OH-containing amorphous SiO2 (OH/Si molar ratio 1/6, cell composition Si36O75H6), reaction Si-OH + HCl → Si-Cl + H2O of one molecule with one Si-OH bond, at one 1.61 Å bond picked for a low transition state, with the attacked Si bonded to 4 O, and the leaving O to 1 H and 1 Si at an angle of 125° to the bond
functional: r2SCAN+rVV10
remark: not checked against measurements; the glass is a bond-switching model
energy of the molecule beside the bond before it reacts (relative to the free gas and the empty glass): -0.32 eV

bare Mo(110), MoO2Cl2 adsorbed on a full inhibitor layer of methanethiol (bound by MeSH → CH3S* + ½ H2; 7.8 per nm²), 1.54 nm² cell
functional: transition-state theory on rev-vdW-DF2//r2SCAN+rVV10
remark: not checked against measurements; the adsorbed precursor is ionized, so this holds only at about one per cell; with estimated vibrations
Arrhenius activation energy of molecular desorption (400 °C): 0.84 eV
log10 of the rate constant of molecular desorption in s⁻¹ (250 °C): 8.3
log10 of the rate constant of molecular desorption in s⁻¹ (400 °C): 10.2
log10 of the rate constant of molecular desorption in s⁻¹ (550 °C): 11.3

bare W(110), reaction Hf(OtBu)4 → C16H35HfO4* + H* (by C-H scission; Hf(OtBu)4 = tetrakis(tert-butoxo)hafnium) at a full inhibitor layer of ethanol (bound by EtOH → C2H5O* + ½ H2; 6.7 per nm²), less one molecule per cell,, 1.48 nm² cell
functional: rev-vdW-DF2//r2SCAN+rVV10
remark: not checked against measurements; the inhibitors move aside, over an unknown barrier; the reference layer relaxed to a lower form
reaction energy (from the separated reactants to the adsorbed products): 0.69 eV

amorphous In-Ga-Zn oxide (In:Ga:Zn = 10:1:1), In atom (bonded to 6 O; 3.91 Å from the defect) at an O vacancy (charge 0; the missing O was bonded to 2 In and 1 Zn; nearest metals In at 1.7 Å, In at 1.9 Å, Zn at 2.1 Å, In at 3.4 Å and In at 3.5 Å)
functional: r2SCAN
remark: such values missed their lab check, which had only other elements; a learned potential made the glass; it may ionize in a larger cell
quadrupole coupling C_Q of ¹¹⁵In: 242 MHz
field-gradient asymmetry η: 0.53

gaseous OsI, name: osmium monoiodide
functional: binary-encounter-Bethe (BEB) theory on Hartree-Fock orbitals with an ωB97M-V threshold
remark: not checked against measurements; its ionization threshold is unsure; Hartree-Fock's electronic state may differ from DFT's
electron-impact ionization rate coefficient (Maxwellian electrons, kT = 2 eV): 8.6e-16 m³/s
electron-impact ionization rate coefficient (Maxwellian electrons, kT = 3 eV): 5.4e-15 m³/s
electron-impact ionization rate coefficient (Maxwellian electrons, kT = 5 eV): 2.7e-14 m³/s
electron-impact ionization rate coefficient (Maxwellian electrons, kT = 10 eV): 1.1e-13 m³/s

α-cristobalite SiO2(101) with single silanols (one OH per surface Si) at 4.9 per nm², reaction O-Zr(NMe2)3* → O-ZrH(NMe2)2* + MeN=CH2 (β-hydride elimination; following O-H* + Zr(NMe2)4 → O-Zr(NMe2)3* + HNMe2; the grafted Zr is bonded to one O and one OH of the surface), 1.63 nm² cell
functional: r2SCAN+rVV10
length of the new Zr-H bond in the product: 1.96 Å

trifluoroacetylacetone (enol) adsorbed on Si(100)-(2×1), with one Cl on each dimer atom, coverage 0.85 per nm², intact
functional: rev-vdW-DF2//r2SCAN+rVV10
remark: not checked against measurements
adsorption energy (negative if bound): -0.36 eV

rutile-type TiO2 with 1 Bi on the Ti sublattice and 1 F on the O sublattice per 8-formula-unit cell, lowest arrangement found, stress-free, space group Cm, the ideal rutile cell's axes a ≤ b
functional: PBEsol on r2SCAN+rVV10 geometries
remark: not checked against measurements
mean Born effective charge of O along a: -2.80 e
mean Born effective charge of O along b: -2.80 e
mean Born effective charge of O along c: -3.39 e
mean Born effective charge of F along a: -1.53 e
mean Born effective charge of F along b: -1.53 e
mean Born effective charge of F along c: -2.09 e

CH3C(C)CHC(CH3)CH2O/Ru(0001)
functional: rev-vdW-DF2
shortest bond from adsorbate C to surface Ru: 2.00 Å
shortest bond from adsorbate O to surface Ru: 2.10 Å
longest C-C bond length within the adsorbate: 1.53 Å
C-O bond length within the adsorbate: 1.43 Å

BN/C54-TiSi2(111) (Si-terminated)
functional: rev-vdW-DF2
remark: the surface itself rearranges
net Bader charge on the adsorbate: -2.06 e
work function change on adsorption (one adsorbate per 1.36 nm²): 0.01 eV
highest harmonic wavenumber of the adsorbate: 1192 cm-1

pristine monoclinic HfO2(001), C atom (bonded to 3 H and C) of intact adsorbed EtSH, coverage 0.95 per nm²
functional: HSE06 ΔSCF on r2SCAN+rVV10 geometries
remark: its lab check passed, but had no case like this; the surface is metastable, as it has a lower form; at best metastable, as a reacted form is lower
core-level C 1s binding energy (from the vacuum level of the adsorbate-free surface, calibrated to one measured line): 290.77 eV

gas-phase dissociation SnH2(NMe3) → SnH(NMe3) + H
functional: CCSD(T)//ωB97X-D3(BJ)
remark: not checked against measurements
bond dissociation energy at 0 K: 2.78 eV

amorphous indium gallium zinc oxide with an atomic ratio of In:Ga:Zn = 4:2:3, In atom (bonded to 5 O; 3.08 Å from the defect) at interstitial H (charge +1; as a hydroxyl; nearest metals In at 2.6 Å, In at 2.6 Å, In at 2.7 Å, Ga at 2.8 Å and In at 3.0 Å)
functional: HSE06 on r2SCAN geometries
remark: such values missed their lab check, which had only other elements; a learned potential made the glass
quadrupole coupling C_Q of ¹¹⁵In: -171 MHz

the (30-34)[1-210] symmetric tilt grain boundary in hcp Os
functional: RPBE
remark: not checked against measurements
work of separation: 4.66 J/m²

Ir/Ir(111), single adatom at a B-type step with alternating Ir and Ni edge atoms
functional: transition-state theory on RPBE with PBEsol's prefactor
remark: the same calculation in r2SCAN+rVV10 missed its lab check on barriers; the adatom is metastable, as it's lower once it enters or rearranges the surface; the added element's arrangement is assumed
rate per path of hopping on the terrace (25 °C): 1.7e+06 s⁻¹
rate per path of hopping on the terrace (100 °C): 2.9e+07 s⁻¹
rate per path of hopping on the terrace (250 °C): 7.7e+08 s⁻¹
rate per path of hopping on the terrace (400 °C): 4.7e+09 s⁻¹

anatase TiO2 (#141), lanthanum substitutional on titanium (LaTi)
functional: r2SCAN
distance from the La atom to its nearest neighbour, O (charge +3): 2.19 Å
displacement of the La atom from the lattice site (charge +3): 0.60 Å
distance from the La atom to its nearest neighbour, O (charge -1): 2.19 Å
displacement of the La atom from the lattice site (charge -1): 0.10 Å